Calculated properties

Hg₄TeSe₃ in Pm, monoclinic by rVV10 -> bulk modulus 24 GPa
BeCsBr₃ in C2/m, monoclinic by PBEsol -> Θ_D (elastic) 110.8 K
MnCo2Sn4 in R-3m by BLYP -> calculated energy band gap 0.0 eV
ZnMg3S3Se in R3m, +1% biaxial strain in the (11-20) plane by HSE06 -> calculated energy band gap 3.2 eV